First-principles data

Crystal, Symmetry, Case, Functional, Remark, Result
H-covered Si(001)-2×1, -, "band of the bend of SiH bonded to two Si and Sn (the higher in wavenumber of 2 such; one mode per cell) at the reacting site after the step H* + H* → H2(g) (at neighbouring atoms of two dimers in one row (Si-H and Sn-H)), 2.4 nm² cell", rev-vdW-DF2, the product may have lower forms, harmonic wavenumber 600 cm⁻¹
diamond-cubic Ge, Fd-3m, "Sb on Ge's site next to interstitial O, at the measured lattice, charge +1, C1 symmetry, local vibrational mode: the highest of 2, an asymmetric Ge-O-Ge stretch", HSE06, -, "harmonic vibrational frequency (64-site supercell, single k-point) 858 cm⁻¹"
Q³ α-cristobalite SiO2(101) surface (4.9 SiOH nm⁻²), -, "band of the antisymmetric Si-O stretch of O bonded to two Si (mixed with the rock of CH3 bonded to N; one mode per cell) at the reacting site after the step O-SiMe3* + SiH(NMe2)3 → O-SiH(NMe2)2* + SiMe3(NMe2) (earlier: SiMe3(NMe2) binds at O-H and loses NMe2 as HNMe2), cell area 1.6 nm²", r2SCAN+rVV10, such values missed their lab check in r2SCAN+rVV10; the product may have lower forms, harmonic wavenumber 1109 cm⁻¹
3C-silicon carbide, "F-43m, #216", "substitutional oxygen on the carbon site next to antisite carbon on the silicon sublattice (O_C–C_Si), 3C polytype, charge +1, C3v symmetry, local vibrational mode: the 2nd highest of 2, mostly of atoms other than the defect's C and O, 2-fold degenerate, in a phonon gap", RPBE at r2SCAN's lattice, "its lab check passed, but had no case like this", harmonic wavenumber 694 cm⁻¹
zinc-blende GaAs, F-43m, "interstitial C, charge 0, Cs but nearly C2v symmetry, local vibrational mode: the 2nd highest of 2", PBEsol at r2SCAN's lattice, the ground state's spin is unsure, "harmonic vibrational frequency (64-site supercell, single k-point) 670 cm⁻¹"
clean Mo(110) surface, -, "band of the Mo-F stretch of F bonded to Mo and W (one mode per cell) at the reacting site before the step WF4* → WF3* + F* (earlier: WF6 dissociates at its bond to F, then the fragment gives F to the face), cell area 1.1 nm²", rev-vdW-DF2, such values missed their lab check in r2SCAN+rVV10, harmonic wavenumber 338 cm⁻¹
bare Al(111), -, "band of the Si-Al stretch of Al bonded to two Al, C, N and Si (one mode per cell) at the reacting site after the step SiMe3* → SiMe2* + Me* (earlier: SiMe3(NMe2) dissociates at its bond to NMe2), 1.1 nm² cell", PBEsol, such values missed their lab check in r2SCAN+rVV10; the product may have lower forms, harmonic wavenumber 361 cm⁻¹
ZB indium phosphide, -, "missing phosphorus atom next to substitutional silicon on the indium site (V_P–Si_In), charge 0, Cs symmetry, local vibrational mode: the 2nd highest of 6", RPBE at r2SCAN's lattice, -, "harmonic vibrational frequency (64-site supercell, single k-point) 376 cm⁻¹"
clean Ru(0001) surface, -, "band of the in-plane vibration of H bonded to three Ru (the lower in wavenumber of 2 such; 2 modes per cell) at the reacting site after the step SiH2* → SiH* + H* (earlier: SiH4 dissociates at its bond to H, then the fragment gives H to the face), cell area 1.0 nm²", r2SCAN+rVV10, "such values missed their lab check in r2SCAN+rVV10; one H had left the Si atom beforehand, which the equation doesn't show; the product may have lower forms", harmonic vibrational frequency (intensity-weighted average) 752 cm⁻¹; harmonic frequency with H replaced by D 532 cm⁻¹
HfO2, Pca21, "C on O's site, charge +2, at a 4-fold site of O, C1 symmetry, local vibrational mode: the 2nd highest of 2, an asymmetric O-C-Hf stretch", r2SCAN, "its lab check passed, but had no case like this; may lie within the host's longitudinal optical band", harmonic wavenumber 827 cm⁻¹; harmonic LVM frequency (defect carbon as ¹³C instead of ¹²C) 805 cm⁻¹; ¹⁸O-labelled mode wavenumber in the harmonic approximation (label replacing one ¹⁶O at 1.51 Å from the C of the defect) 821 cm⁻¹
(0001) face of beta-Si3N4 carrying 6.0 NH2 sites and 6.0 NH sites per nm², -, "band of the antisymmetric Mo-F stretch of F bonded to Mo (mixed with the torsion of NH2 bonded to Si; one mode per cell) at the reacting site after the step N-MoF5* + NH3 → N-MoF4(NH2)* + HF (earlier: MoF6 binds at N-H and loses F as HF; one surface proton had also moved), cell area 1.5 nm²", rev-vdW-DF2, "such values missed their lab check in r2SCAN+rVV10; the product may have lower forms; less sure, as it couples to atoms that were held", harmonic wavenumber 460 cm⁻¹
zinc-blende ZnSe, F-43m, "Al on Zn's site next to a vacancy of Zn, charge -1, Cs symmetry, local vibrational mode: the highest of 3, mainly a stretch of Se-Al", r2SCAN, -, "harmonic wavenumber 381 cm⁻¹; harmonic vibrational frequency (64-site supercell, single k-point) 386 cm⁻¹"